Simulation summary

TaN-terminated Ta$_2$N (11$\bar{2}$1) (ε-Fe2N structure) with an Ag (001) overlayer by r²SCAN+rVV10 → work of separation W$_{sep}$ 2.71 J/m^2, interfacial work of adhesion (bounded above by 2γ of the metal) 2.59 J/m^2, equilibrium wetting angle θ$_{eq}$ 0 degrees, interlayer distance at the interface 2.15 Å
tetragonal Sn (100)/cubic YPt$_3$ (111) by r²SCAN+rVV10 → work of separation W$_{sep}$ 2.54 J/m^2, shortest distance across the interface 2.67 Å, junction contact potential -0.243 eV
tetragonal Cu$_2$S (101)/orthorhombic BaTiO$_3$ (100) by r²SCAN+rVV10 → work of separation W$_{sep}$ 0.683 J/m^2, shortest distance across the interface 1.87 Å, interface dipole Δ 2.24 eV
orthorhombic MgGeN$_2$ (100)/tetragonal MgH$_2$ (101) by r²SCAN+rVV10 → work of separation W$_{sep}$ 1.64 J/m^2, shortest distance across the interface 1.02 Å, interface dipole Δ 0.419 eV
P63/mmc Mg(10-11) on Pm-3m TiTc(100), fit 3 by r²SCAN+rVV10 → work of separation W$_{sep}$ 3.34 J/m^2, shortest distance across the interface 2.77 Å, junction contact potential -0.385 eV
cubic Al (100)/cubic Ag$_3$PO$_4$ (100) by r²SCAN+rVV10 (remark: this method failed a lab check: work of separation) → work of separation W$_{sep}$ 2.36 J/m^2
orthorhombic ZrGe (010)/cubic PbSe (100) by r²SCAN+rVV10 (remark: this method failed a lab check: work of separation) → work of separation W$_{sep}$ 1.17 J/m^2
cubic YB$_{12}$ (100)/tetragonal ZnGa$_2$Se$_4$ (100) by r²SCAN+rVV10 (remark: this method failed a lab check: work of separation) → work of separation W$_{sep}$ 1.14 J/m^2